Relaxed structures from a DFT study of the reaction O-AlMe2* + H2O → O-AlMe(OH)* + CH4 (co-reactant's ligand exchange; following O-H* + AlMe3 → O-AlMe2* + CH4; the grafted Al is bonded to two O and one OH of the surface) on hydroxylated monoclinic HfO2(001), with 7.6 bridging OH per nm²

They can include metastable forms, forms that only their symmetry keeps from distorting, and reference structures, such as a clean host or a free molecule. Many lattices were held, and may come from another functional. Learned potentials proposed many of the starting structures, and made any amorphous part.

A slab (1 Al, 2 C, 23 H, 32 Hf and 73 O atoms), relaxed in r2SCAN+rVV10 with the first 36 atoms held:
131
Lattice="10.179 0 0 0 10.3684 0 0 0 27.5" pbc="T T F"
H 3.292 1.962 6
H 8.381 1.962 6.001
H 3.289 7.146 6
H 8.379 7.145 6
O 3.831 1.323 6.473
O 8.92 1.324 6.473
O 3.829 6.508 6.472
O 8.919 6.507 6.472
H 0.565 0.193 6.641
H 5.654 0.192 6.641
H 0.564 5.377 6.64
H 5.653 5.374 6.643
O 4.339 3.886 6.775
O 9.429 3.885 6.775
O 4.34 9.07 6.774
O 9.429 9.07 6.774
O 1.188 0.791 7.1
O 6.277 0.791 7.099
O 1.187 5.975 7.099
O 6.276 5.973 7.1
Hf 2.993 4.966 7.691
Hf 8.083 4.966 7.691
Hf 2.994 10.15 7.691
Hf 8.083 10.15 7.691
Hf 5.069 2.406 7.925
Hf 10.158 2.406 7.924
Hf 5.069 7.59 7.924
Hf 10.158 7.59 7.924
O 1.733 3.438 8.218
O 6.823 3.437 8.218
O 1.733 8.621 8.218
O 6.823 8.621 8.218
O 3.591 1.225 9.029
O 8.681 1.225 9.029
O 3.592 6.409 9.028
O 8.681 6.409 9.028
O 4.031 3.884 9.308
O 9.125 3.888 9.306
O 4.031 9.068 9.307
O 9.126 9.072 9.306
O 0.811 1.648 9.837
O 5.905 1.642 9.816
O 0.811 6.833 9.834
O 5.905 6.827 9.823
Hf 2.46 2.779 10.202
Hf 7.552 2.769 10.189
Hf 2.459 7.964 10.202
Hf 7.556 7.951 10.191
Hf 4.693 0.22 10.643
Hf 4.695 5.403 10.647
Hf 9.794 0.213 10.656
Hf 9.794 5.399 10.655
O 1.302 4.265 10.949
O 6.385 4.26 10.929
O 6.389 9.447 10.92
O 1.3 9.448 10.954
O 3.123 1.33 11.601
O 8.224 1.331 11.593
O 3.122 6.517 11.603
O 8.222 6.509 11.596
O 3.618 3.846 11.876
O 8.709 3.843 11.86
O 3.615 9.033 11.873
O 8.706 9.017 11.863
O 0.354 0.892 12.545
O 5.462 0.918 12.481
O 0.361 6.078 12.538
O 5.451 6.093 12.499
Hf 7.133 4.949 12.796
Hf 2.072 4.953 12.838
Hf 2.068 10.14 12.843
Hf 7.135 10.133 12.779
Hf 9.383 2.414 13.247
Hf 4.263 2.377 13.26
Hf 4.258 7.569 13.259
Hf 9.373 7.569 13.265
O 0.877 3.493 13.606
O 5.955 3.485 13.595
O 0.853 8.691 13.623
O 5.94 8.691 13.58
O 2.705 1.297 14.181
O 7.812 1.267 14.158
O 2.689 6.479 14.188
O 7.782 6.45 14.162
O 8.253 3.946 14.42
O 8.254 9.123 14.414
O 3.187 3.967 14.473
O 3.18 9.148 14.465
O 5.054 1.644 15.134
O 5.009 6.868 15.154
O 10.042 1.791 15.258
O 10.026 6.965 15.272
Hf 6.76 2.714 15.438
Hf 1.668 2.77 15.531
Hf 1.656 7.951 15.536
Hf 6.698 7.968 15.47
Hf 8.893 0.187 15.711
Hf 8.761 5.423 15.79
Hf 3.788 0.205 15.892
Hf 3.737 5.432 15.88
O 5.529 4.224 16.217
O 0.394 4.41 16.296
O 5.551 9.437 16.319
O 0.481 9.621 16.306
H 1.127 10.304 16.647
O 2.261 1.235 16.673
H 1.031 5.064 16.673
O 2.247 6.436 16.697
O 7.451 1.179 16.752
O 7.405 6.524 16.751
H 6.053 4.577 16.949
O 2.84 3.834 17.012
O 7.923 3.806 16.963
O 2.895 8.978 17.014
O 7.973 9.098 16.978
H 8.515 3.213 17.435
H 3.464 8.32 17.43
H 4.645 2.21 17.549
H 3.244 3.214 17.629
H 8.395 8.466 17.567
H 5.858 6.406 17.659
Al 6.361 10.35 17.663
O 4.872 6.323 17.78
C 4.863 1.322 18.149
H 3.946 1.002 18.656
H 4.676 6.128 18.702
H 5.507 1.704 18.958
H 6.818 8.479 19.425
C 6.688 9.57 19.452
H 7.61 9.965 19.901
H 5.884 9.78 20.165

A slab (1 Al, 2 C, 23 H, 32 Hf and 73 O atoms), relaxed in r2SCAN+rVV10 with the first 36 atoms held:
131
Lattice="10.179 0 0 0 10.3684 0 0 0 27.5" pbc="T T F"
H 3.292 1.962 6
H 8.381 1.962 6.001
H 3.289 7.146 6
H 8.379 7.145 6
O 3.831 1.323 6.473
O 8.92 1.324 6.473
O 3.829 6.508 6.472
O 8.919 6.507 6.472
H 0.565 0.193 6.641
H 5.654 0.192 6.641
H 0.564 5.377 6.64
H 5.653 5.374 6.643
O 4.339 3.886 6.775
O 9.429 3.885 6.775
O 4.34 9.07 6.774
O 9.429 9.07 6.774
O 1.188 0.791 7.1
O 6.277 0.791 7.099
O 1.187 5.975 7.099
O 6.276 5.973 7.1
Hf 2.993 4.966 7.691
Hf 8.083 4.966 7.691
Hf 2.994 10.15 7.691
Hf 8.083 10.15 7.691
Hf 5.069 2.406 7.925
Hf 10.158 2.406 7.924
Hf 5.069 7.59 7.924
Hf 10.158 7.59 7.924
O 1.733 3.438 8.218
O 6.823 3.437 8.218
O 1.733 8.621 8.218
O 6.823 8.621 8.218
O 3.591 1.225 9.029
O 8.681 1.225 9.029
O 3.592 6.409 9.028
O 8.681 6.409 9.028
O 4.036 3.888 9.305
O 9.123 3.889 9.312
O 4.033 9.067 9.299
O 9.124 9.072 9.309
O 0.812 1.648 9.833
O 5.901 1.652 9.826
O 0.808 6.832 9.835
O 5.899 6.837 9.838
Hf 2.464 2.775 10.197
Hf 7.549 2.778 10.197
Hf 2.459 7.958 10.191
Hf 7.558 7.953 10.199
Hf 4.701 0.211 10.637
Hf 9.785 0.221 10.653
Hf 4.703 5.397 10.651
Hf 9.784 5.402 10.662
O 1.302 4.267 10.94
O 6.399 4.276 10.935
O 1.29 9.445 10.941
O 6.401 9.451 10.925
O 3.13 1.325 11.588
O 8.213 1.339 11.601
O 3.132 6.516 11.593
O 8.223 6.517 11.607
O 3.61 9.028 11.848
O 3.628 3.837 11.856
O 8.712 3.851 11.878
O 8.709 9.028 11.876
O 0.347 0.903 12.529
O 5.45 0.872 12.491
O 0.369 6.082 12.543
O 5.437 6.063 12.547
Hf 2.073 4.937 12.814
Hf 7.12 4.906 12.849
Hf 2.05 10.148 12.806
Hf 7.154 10.155 12.798
Hf 4.307 2.378 13.244
Hf 4.263 7.583 13.231
Hf 9.371 2.427 13.27
Hf 9.359 7.563 13.26
O 6.024 3.378 13.549
O 0.902 3.481 13.595
O 0.819 8.722 13.637
O 5.946 8.704 13.59
O 7.857 1.245 14.196
O 2.722 1.279 14.159
O 7.774 6.447 14.18
O 2.703 6.471 14.163
O 3.219 3.958 14.431
O 3.158 9.13 14.399
O 8.256 9.092 14.443
O 8.298 3.93 14.468
O 5.045 1.636 15.152
O 10.161 1.747 15.225
O 4.938 7.033 15.208
O 10.033 6.976 15.277
Hf 1.743 2.77 15.514
Hf 1.674 7.924 15.512
Hf 6.696 7.965 15.462
Hf 9.027 0.17 15.657
Hf 6.7 2.696 15.67
Hf 3.79 0.158 15.776
O 5.696 4.561 15.837
Hf 3.755 5.448 15.813
Hf 8.828 5.385 15.78
O 0.514 4.432 16.223
H 6.277 5.178 16.332
O 0.562 9.583 16.362
O 5.621 9.558 16.408
H 1.135 5.124 16.581
O 2.429 1.25 16.688
O 2.242 6.416 16.678
O 7.404 6.506 16.737
O 7.685 1.089 16.785
H 1.204 10.223 16.76
O 2.989 3.836 16.972
O 8.067 3.821 16.964
O 2.978 8.943 16.957
O 8.049 9.027 17.063
H 3.537 3.175 17.413
H 3.538 8.287 17.387
H 8.436 8.268 17.513
Al 6.74 10.212 17.627
C 5.691 2.547 17.838
O 4.766 6.258 17.822
H 5.749 6.285 17.796
H 7.921 3.741 17.908
H 4.851 1.854 18.043
H 5.296 3.541 18.086
H 6.416 2.328 18.637
H 4.492 5.807 18.63
C 6.345 10.031 19.515
H 5.354 0.045 19.778
H 6.373 8.975 19.811
H 7.067 0.19 20.147

A slab (1 Al, 2 C, 23 H, 32 Hf and 73 O atoms), relaxed in r2SCAN+rVV10 with the first 36 atoms held:
131
Lattice="10.179 0 0 0 10.3684 0 0 0 27.5" pbc="T T F"
H 3.292 1.962 6
H 8.381 1.962 6.001
H 3.289 7.146 6
H 8.379 7.145 6
O 3.831 1.323 6.473
O 8.92 1.324 6.473
O 3.829 6.508 6.472
O 8.919 6.507 6.472
H 0.565 0.193 6.641
H 5.654 0.192 6.641
H 0.564 5.377 6.64
H 5.653 5.374 6.643
O 4.339 3.886 6.775
O 9.429 3.885 6.775
O 4.34 9.07 6.774
O 9.429 9.07 6.774
O 1.188 0.791 7.1
O 6.277 0.791 7.099
O 1.187 5.975 7.099
O 6.276 5.973 7.1
Hf 2.993 4.966 7.691
Hf 8.083 4.966 7.691
Hf 2.994 10.15 7.691
Hf 8.083 10.15 7.691
Hf 5.069 2.406 7.925
Hf 10.158 2.406 7.924
Hf 5.069 7.59 7.924
Hf 10.158 7.59 7.924
O 1.733 3.438 8.218
O 6.823 3.437 8.218
O 1.733 8.621 8.218
O 6.823 8.621 8.218
O 3.591 1.225 9.029
O 8.681 1.225 9.029
O 3.592 6.409 9.028
O 8.681 6.409 9.028
O 4.03 3.885 9.31
O 9.129 3.887 9.303
O 4.035 9.071 9.302
O 9.12 9.071 9.312
O 0.808 1.649 9.835
O 5.903 1.646 9.827
O 0.815 6.831 9.829
O 5.9 6.833 9.829
Hf 2.457 2.778 10.203
Hf 7.555 2.772 10.19
Hf 2.465 7.959 10.194
Hf 7.551 7.954 10.196
Hf 4.694 0.221 10.65
Hf 4.694 5.4 10.647
Hf 9.783 0.217 10.654
Hf 9.806 5.396 10.654
O 6.392 4.269 10.919
O 1.292 9.446 10.933
O 6.386 9.448 10.937
O 1.312 4.265 10.957
O 3.125 1.335 11.599
O 8.215 1.332 11.596
O 3.127 6.509 11.596
O 8.224 6.508 11.594
O 8.717 3.839 11.849
O 3.629 3.846 11.885
O 3.613 9.023 11.851
O 8.693 9.027 11.887
O 0.359 0.902 12.525
O 5.442 0.897 12.519
O 0.36 6.072 12.536
O 5.45 6.08 12.511
Hf 7.138 4.946 12.788
Hf 2.055 10.13 12.805
Hf 7.128 10.136 12.807
Hf 2.085 4.955 12.863
Hf 9.393 2.416 13.241
Hf 4.26 2.401 13.275
Hf 4.258 7.561 13.25
Hf 9.358 7.558 13.259
O 5.987 3.44 13.562
O 0.893 3.486 13.613
O 0.821 8.708 13.6
O 5.94 8.7 13.613
O 2.714 1.272 14.168
O 7.841 1.257 14.168
O 2.69 6.499 14.166
O 7.751 6.451 14.16
O 8.277 3.943 14.39
O 3.158 9.132 14.397
O 3.209 3.941 14.491
O 8.249 9.102 14.502
O 5.042 1.676 15.239
O 4.975 6.946 15.185
O 10.037 6.934 15.206
O 10.085 1.77 15.254
Hf 6.766 2.758 15.434
Hf 1.72 2.761 15.532
Hf 1.644 7.913 15.494
Hf 6.673 7.94 15.509
Hf 8.938 0.196 15.721
Hf 3.75 0.155 15.782
Hf 8.809 5.4 15.758
Hf 3.768 5.47 16.017
O 5.656 4.358 16.097
O 0.433 4.385 16.289
O 0.494 9.595 16.296
O 5.57 9.535 16.391
H 1.068 5.102 16.587
O 2.326 1.183 16.676
O 7.486 1.246 16.745
O 2.125 6.397 16.667
O 7.522 6.567 16.72
H 1.152 10.249 16.664
H 6.082 4.805 16.846
O 7.973 3.818 16.948
O 2.929 8.928 16.932
O 2.947 3.745 16.962
O 8.004 9.214 17.211
H 8.575 3.227 17.41
H 3.415 8.291 17.466
Al 6.614 10.314 17.592
H 2.831 3.638 17.909
H 8.38 8.586 17.894
C 4.585 6.087 18.103
H 4.909 7.144 18.134
H 7.983 6.857 18.299
H 5.433 5.531 18.532
H 3.765 6.007 18.829
O 8.501 7.368 18.977
C 5.919 0.231 19.375
H 5.165 1.027 19.394
H 7.955 7.409 19.769
H 5.433 9.701 19.77
H 6.7 0.526 20.084

A slab (1 Al, 2 C, 23 H, 32 Hf and 73 O atoms), relaxed in r2SCAN+rVV10 with the first 36 atoms held:
131
Lattice="10.179 0 0 0 10.3684 0 0 0 27.5" pbc="T T F"
H 3.292 1.962 6
H 8.381 1.962 6.001
H 3.289 7.146 6
H 8.379 7.145 6
O 3.831 1.323 6.473
O 8.92 1.324 6.473
O 3.829 6.508 6.472
O 8.919 6.507 6.472
H 0.565 0.193 6.641
H 5.654 0.192 6.641
H 0.564 5.377 6.64
H 5.653 5.374 6.643
O 4.339 3.886 6.775
O 9.429 3.885 6.775
O 4.34 9.07 6.774
O 9.429 9.07 6.774
O 1.188 0.791 7.1
O 6.277 0.791 7.099
O 1.187 5.975 7.099
O 6.276 5.973 7.1
Hf 2.993 4.966 7.691
Hf 8.083 4.966 7.691
Hf 2.994 10.15 7.691
Hf 8.083 10.15 7.691
Hf 5.069 2.406 7.925
Hf 10.158 2.406 7.924
Hf 5.069 7.59 7.924
Hf 10.158 7.59 7.924
O 1.733 3.438 8.218
O 6.823 3.437 8.218
O 1.733 8.621 8.218
O 6.823 8.621 8.218
O 3.591 1.225 9.029
O 8.681 1.225 9.029
O 3.592 6.409 9.028
O 8.681 6.409 9.028
O 4.031 3.884 9.309
O 9.127 3.888 9.306
O 4.037 9.072 9.299
O 9.121 9.072 9.314
O 5.902 1.65 9.824
O 0.805 1.654 9.839
O 0.811 6.835 9.832
O 5.901 6.833 9.831
Hf 2.459 2.777 10.204
Hf 7.555 2.77 10.189
Hf 2.462 7.964 10.188
Hf 7.552 7.955 10.199
Hf 4.698 0.221 10.646
Hf 4.699 5.395 10.645
Hf 9.784 0.218 10.656
Hf 9.801 5.398 10.656
O 1.311 4.267 10.95
O 6.394 4.262 10.926
O 1.299 9.461 10.924
O 6.4 9.464 10.922
O 3.127 1.333 11.599
O 8.216 1.334 11.596
O 3.127 6.508 11.589
O 8.221 6.512 11.604
O 3.61 9.021 11.838
O 3.629 3.844 11.884
O 8.716 3.841 11.86
O 8.698 9.029 11.894
O 0.353 0.896 12.54
O 5.448 0.898 12.514
O 0.355 6.062 12.535
O 5.448 6.07 12.509
Hf 7.138 4.933 12.802
Hf 2.061 10.138 12.803
Hf 7.137 10.144 12.803
Hf 2.08 4.947 12.856
Hf 4.234 7.548 13.218
Hf 4.27 2.399 13.279
Hf 9.391 2.426 13.251
Hf 9.366 7.555 13.264
O 5.937 8.675 13.548
O 5.988 3.448 13.585
O 0.905 3.472 13.604
O 0.849 8.678 13.564
O 2.724 1.269 14.171
O 7.841 1.266 14.162
O 7.747 6.434 14.179
O 2.679 6.49 14.153
O 8.281 3.952 14.429
O 3.187 9.135 14.39
O 3.208 3.944 14.494
O 8.246 9.099 14.521
O 5.05 1.673 15.22
O 4.954 6.903 15.163
O 10.051 6.933 15.2
O 10.082 1.798 15.265
Hf 6.63 7.919 15.415
Hf 1.72 2.745 15.525
Hf 6.781 2.738 15.469
Hf 1.665 7.917 15.47
Hf 8.937 0.223 15.728
Hf 3.799 0.153 15.792
Hf 8.787 5.447 15.807
Hf 3.751 5.443 16.013
O 5.637 4.332 16.144
O 0.548 9.604 16.204
O 0.409 4.406 16.276
O 5.678 9.494 16.347
H 1.054 5.109 16.574
H 1.187 10.256 16.607
O 2.353 1.169 16.666
O 7.458 1.223 16.732
O 2.135 6.406 16.667
O 7.627 6.794 16.777
O 2.974 8.92 16.924
O 2.909 3.729 16.961
O 7.947 3.871 16.996
H 6.013 4.673 16.969
H 3.464 8.238 17.395
O 8.306 9.484 17.427
H 8.541 3.298 17.489
H 8.629 8.597 17.628
Al 6.63 10.199 17.711
H 2.872 3.523 17.897
C 4.514 5.987 18.158
H 6.867 7.646 18.291
H 5.57 5.85 18.439
H 4.244 7.019 18.441
H 5.046 1.689 18.497
O 6.52 8.413 18.807
H 3.933 5.376 18.863
C 5.519 0.822 18.98
H 5.673 8.111 19.163
H 4.712 0.232 19.431
H 6.108 1.233 19.808

A slab (1 Al, 2 C, 23 H, 32 Hf and 73 O atoms), relaxed in r2SCAN+rVV10 with the first 36 atoms held:
131
Lattice="10.179 0 0 0 10.3684 0 0 0 27.5" pbc="T T F"
H 3.292 1.962 6
H 8.381 1.962 6.001
H 3.289 7.146 6
H 8.379 7.145 6
O 3.831 1.323 6.473
O 8.92 1.324 6.473
O 3.829 6.508 6.472
O 8.919 6.507 6.472
H 0.565 0.193 6.641
H 5.654 0.192 6.641
H 0.564 5.377 6.64
H 5.653 5.374 6.643
O 4.339 3.886 6.775
O 9.429 3.885 6.775
O 4.34 9.07 6.774
O 9.429 9.07 6.774
O 1.188 0.791 7.1
O 6.277 0.791 7.099
O 1.187 5.975 7.099
O 6.276 5.973 7.1
Hf 2.993 4.966 7.691
Hf 8.083 4.966 7.691
Hf 2.994 10.15 7.691
Hf 8.083 10.15 7.691
Hf 5.069 2.406 7.925
Hf 10.158 2.406 7.924
Hf 5.069 7.59 7.924
Hf 10.158 7.59 7.924
O 1.733 3.438 8.218
O 6.823 3.437 8.218
O 1.733 8.621 8.218
O 6.823 8.621 8.218
O 3.591 1.225 9.029
O 8.681 1.225 9.029
O 3.592 6.409 9.028
O 8.681 6.409 9.028
O 4.03 3.882 9.31
O 9.126 3.887 9.306
O 4.036 9.071 9.301
O 9.12 9.072 9.314
O 5.905 1.644 9.82
O 0.807 1.651 9.835
O 0.815 6.831 9.828
O 5.904 6.828 9.824
Hf 2.457 2.778 10.205
Hf 7.555 2.769 10.19
Hf 2.462 7.964 10.192
Hf 7.55 7.954 10.197
Hf 4.696 0.223 10.647
Hf 4.697 5.397 10.644
Hf 9.784 0.22 10.656
Hf 9.804 5.398 10.655
O 6.388 4.255 10.93
O 1.294 9.454 10.931
O 6.39 9.455 10.93
O 1.309 4.263 10.957
O 3.126 1.335 11.6
O 8.216 1.334 11.597
O 3.127 6.509 11.595
O 8.225 6.512 11.597
O 3.61 9.024 11.848
O 3.628 3.848 11.889
O 8.716 3.841 11.862
O 8.694 9.032 11.892
O 0.359 0.908 12.53
O 5.454 0.915 12.506
O 0.364 6.076 12.529
O 5.459 6.086 12.492
Hf 7.138 4.939 12.797
Hf 2.06 10.138 12.808
Hf 7.131 10.144 12.804
Hf 2.08 4.95 12.862
Hf 4.245 7.546 13.23
Hf 4.264 2.4 13.283
Hf 9.394 2.422 13.256
Hf 9.363 7.56 13.258
O 0.891 3.49 13.619
O 5.969 3.474 13.605
O 0.833 8.705 13.585
O 5.925 8.698 13.576
O 2.718 1.269 14.175
O 7.841 1.262 14.166
O 7.752 6.442 14.165
O 2.685 6.49 14.169
O 8.27 3.95 14.425
O 3.176 9.127 14.405
O 3.203 3.941 14.5
O 8.241 9.097 14.514
O 4.992 6.865 15.138
O 5.064 1.655 15.209
O 10.061 6.934 15.187
O 10.089 1.779 15.269
Hf 6.636 7.934 15.448
Hf 1.71 2.777 15.546
Hf 6.778 2.751 15.463
Hf 1.658 7.923 15.476
Hf 8.924 0.207 15.732
Hf 3.783 0.164 15.79
Hf 8.793 5.456 15.789
Hf 3.747 5.454 16.036
O 5.563 4.244 16.232
O 0.413 4.413 16.278
O 0.507 9.589 16.264
O 5.606 9.491 16.373
H 1.043 5.092 16.64
O 7.487 1.241 16.735
O 2.414 1.251 16.694
O 2.148 6.431 16.687
O 7.639 6.771 16.748
H 1.141 10.193 16.716
O 2.913 8.963 16.946
O 7.941 3.882 16.982
H 5.982 4.634 17.013
O 2.831 3.812 17.062
O 8.115 9.383 17.348
H 8.552 3.312 17.459
H 3.325 8.308 17.517
H 3.317 3.158 17.573
H 8.325 8.458 17.56
Al 6.544 10.31 17.671
H 4.804 7.314 17.806
C 4.657 6.249 18.048
H 5.29 2.129 18.32
H 5.614 5.88 18.447
C 5.4 1.134 18.769
H 3.906 6.19 18.844
H 6.076 7.943 18.861
H 4.383 0.76 18.961
O 6.273 8.864 19.134
H 5.543 9.117 19.713
H 5.845 1.317 19.758

A slab (1 Al, 2 C, 23 H, 32 Hf and 73 O atoms), relaxed in r2SCAN+rVV10 with the first 36 atoms held:
131
Lattice="10.179 0 0 0 10.3684 0 0 0 27.5" pbc="T T F"
H 3.292 1.962 6
H 8.381 1.962 6.001
H 3.289 7.146 6
H 8.379 7.145 6
O 3.831 1.323 6.473
O 8.92 1.324 6.473
O 3.829 6.508 6.472
O 8.919 6.507 6.472
H 0.565 0.193 6.641
H 5.654 0.192 6.641
H 0.564 5.377 6.64
H 5.653 5.374 6.643
O 4.339 3.886 6.775
O 9.429 3.885 6.775
O 4.34 9.07 6.774
O 9.429 9.07 6.774
O 1.188 0.791 7.1
O 6.277 0.791 7.099
O 1.187 5.975 7.099
O 6.276 5.973 7.1
Hf 2.993 4.966 7.691
Hf 8.083 4.966 7.691
Hf 2.994 10.15 7.691
Hf 8.083 10.15 7.691
Hf 5.069 2.406 7.925
Hf 10.158 2.406 7.924
Hf 5.069 7.59 7.924
Hf 10.158 7.59 7.924
O 1.733 3.438 8.218
O 6.823 3.437 8.218
O 1.733 8.621 8.218
O 6.823 8.621 8.218
O 3.591 1.225 9.029
O 8.681 1.225 9.029
O 3.592 6.409 9.028
O 8.681 6.409 9.028
O 4.033 3.885 9.305
O 9.123 3.887 9.304
O 4.032 9.07 9.309
O 9.124 9.073 9.31
O 0.81 1.648 9.837
O 5.903 1.642 9.823
O 0.812 6.834 9.829
O 5.904 6.828 9.824
Hf 2.464 2.774 10.198
Hf 7.552 2.77 10.191
Hf 2.459 7.962 10.201
Hf 7.553 7.955 10.195
Hf 4.696 0.218 10.649
Hf 4.694 5.403 10.648
Hf 9.788 5.402 10.646
Hf 9.794 0.214 10.661
O 1.3 4.265 10.934
O 6.381 4.256 10.935
O 6.389 9.447 10.935
O 1.304 9.452 10.951
O 3.128 1.328 11.599
O 8.219 1.331 11.601
O 3.124 6.516 11.596
O 8.22 6.512 11.588
O 3.618 3.84 11.864
O 8.706 3.843 11.856
O 3.621 9.03 11.88
O 8.708 9.023 11.874
O 0.352 0.892 12.548
O 5.461 0.911 12.505
O 0.36 6.082 12.521
O 5.447 6.093 12.508
Hf 2.056 4.947 12.809
Hf 7.138 4.957 12.798
Hf 2.069 10.141 12.841
Hf 7.137 10.128 12.803
Hf 4.272 2.382 13.262
Hf 9.363 2.409 13.251
Hf 4.27 7.577 13.265
Hf 9.384 7.576 13.265
O 0.856 3.495 13.597
O 5.937 3.518 13.625
O 0.874 8.687 13.618
O 5.955 8.675 13.595
O 7.805 6.456 14.146
O 2.716 1.29 14.177
O 7.786 1.278 14.18
O 2.697 6.466 14.165
O 3.163 3.949 14.425
O 8.245 3.947 14.411
O 8.267 9.121 14.439
O 3.191 9.146 14.474
O 5.022 1.72 15.195
O 5.002 6.875 15.204
O 10.083 6.946 15.248
O 10.036 1.786 15.255
Hf 1.665 2.746 15.517
Hf 6.742 2.775 15.488
Hf 6.714 7.942 15.509
Hf 1.681 7.953 15.538
Hf 8.874 0.201 15.729
Hf 3.726 5.386 15.788
Hf 8.82 5.416 15.77
Hf 3.79 0.208 15.898
O 0.451 4.398 16.306
O 5.565 4.377 16.305
O 5.546 9.453 16.31
O 0.466 9.609 16.287
O 2.251 1.228 16.671
H 1.083 5.018 16.731
O 2.358 6.457 16.698
O 7.486 6.506 16.704
H 1.108 10.28 16.651
O 7.439 1.22 16.759
H 6.173 4.974 16.79
O 7.989 3.807 16.941
O 2.895 3.805 16.95
O 2.868 9.011 17.028
O 7.928 9.127 17.006
H 8.546 3.21 17.447
H 3.379 8.361 17.52
H 3.279 3.232 17.622
Al 6.381 10.359 17.645
H 4.745 2.214 17.668
H 8.258 8.606 17.746
H 4.975 7.055 17.968
C 4.874 1.272 18.211
H 3.892 0.951 18.579
H 4.579 5.527 18.82
C 4.726 6.603 18.932
H 5.416 1.577 19.12
O 6.788 9.636 19.18
H 3.809 7.042 19.326
H 5.562 6.794 19.603
H 6.285 9.881 19.957

A slab (1 Al, 2 C, 23 H, 32 Hf and 73 O atoms), relaxed in r2SCAN+rVV10 with the first 36 atoms held:
131
Lattice="10.179 0 0 0 10.3684 0 0 0 27.5" pbc="T T F"
H 3.292 1.962 6
H 8.381 1.962 6.001
H 3.289 7.146 6
H 8.379 7.145 6
O 3.831 1.323 6.473
O 8.92 1.323 6.473
O 3.829 6.508 6.472
O 8.919 6.507 6.472
H 0.565 0.193 6.641
H 5.654 0.192 6.641
H 0.564 5.377 6.64
H 5.653 5.374 6.643
O 4.339 3.886 6.775
O 9.429 3.885 6.775
O 4.34 9.069 6.774
O 9.429 9.069 6.774
O 1.188 0.791 7.1
O 6.277 0.791 7.099
O 1.187 5.975 7.099
O 6.276 5.973 7.1
Hf 2.993 4.966 7.691
Hf 8.083 4.966 7.691
Hf 2.994 10.15 7.691
Hf 8.083 10.15 7.691
Hf 5.069 2.405 7.925
Hf 10.159 2.406 7.924
Hf 5.069 7.59 7.924
Hf 10.158 7.59 7.924
O 1.733 3.438 8.218
O 6.823 3.437 8.218
O 1.733 8.621 8.218
O 6.823 8.621 8.218
O 3.591 1.225 9.029
O 8.681 1.225 9.029
O 3.591 6.409 9.028
O 8.681 6.409 9.028
O 4.031 3.884 9.307
O 9.126 3.888 9.304
O 4.03 9.069 9.311
O 9.128 9.073 9.306
O 0.811 1.648 9.837
O 5.901 1.646 9.822
O 0.812 6.834 9.832
O 5.903 6.831 9.824
Hf 2.461 2.777 10.202
Hf 7.553 2.769 10.188
Hf 2.457 7.965 10.203
Hf 7.555 7.955 10.19
Hf 4.692 0.221 10.647
Hf 4.694 5.404 10.645
Hf 9.797 0.212 10.659
Hf 9.794 5.398 10.651
O 1.303 4.264 10.947
O 6.386 4.261 10.923
O 6.392 9.457 10.915
O 1.303 9.451 10.956
O 3.121 1.332 11.605
O 8.224 1.331 11.597
O 3.122 6.518 11.6
O 8.224 6.51 11.589
O 3.619 3.846 11.874
O 8.709 3.84 11.856
O 3.614 9.04 11.884
O 8.708 9.019 11.86
O 5.455 0.911 12.497
O 0.362 6.073 12.533
O 5.447 6.087 12.496
O 0.354 0.888 12.552
Hf 2.069 4.947 12.834
Hf 7.132 4.947 12.79
Hf 7.135 10.133 12.782
Hf 2.073 10.141 12.854
Hf 9.368 2.408 13.249
Hf 4.265 2.384 13.263
Hf 4.261 7.569 13.256
Hf 9.374 7.568 13.253
O 0.872 3.485 13.607
O 5.957 3.484 13.592
O 0.868 8.681 13.614
O 5.957 8.672 13.555
O 7.791 6.447 14.144
O 2.712 1.294 14.19
O 7.793 1.27 14.169
O 2.689 6.474 14.179
O 8.249 3.945 14.411
O 8.262 9.122 14.412
O 3.188 3.954 14.469
O 3.191 9.137 14.505
O 5.005 6.874 15.136
O 5.03 1.693 15.168
O 10.032 6.961 15.247
O 10.027 1.783 15.257
Hf 1.658 2.747 15.519
Hf 6.744 2.746 15.462
Hf 1.65 7.948 15.523
Hf 6.71 7.942 15.451
Hf 8.869 0.187 15.72
Hf 8.783 5.411 15.777
Hf 3.802 0.226 15.923
Hf 3.729 5.437 15.86
O 5.574 4.326 16.221
O 0.41 4.399 16.302
O 5.563 9.426 16.266
O 0.463 9.609 16.304
H 1.122 10.359 16.526
H 1.059 5.108 16.572
O 2.168 1.16 16.66
O 2.179 6.392 16.665
O 7.423 6.505 16.724
O 7.416 1.18 16.759
H 6.163 4.846 16.795
O 2.914 3.763 16.93
O 7.962 3.795 16.949
O 2.944 8.922 17.042
O 7.954 9.09 16.984
H 8.546 3.205 17.433
H 4.225 2.053 17.618
H 8.372 8.453 17.572
Al 6.337 10.325 17.632
O 4.562 6.393 17.816
H 5.519 6.575 17.817
H 4.105 7.259 17.796
H 2.715 3.755 17.869
H 2.48 9.169 17.85
C 4.738 1.217 18.102
H 5.507 1.741 18.696
H 4.052 0.807 18.853
H 6.614 8.476 19.424
C 6.645 9.576 19.434
H 7.643 9.834 19.815
H 5.928 9.905 20.192
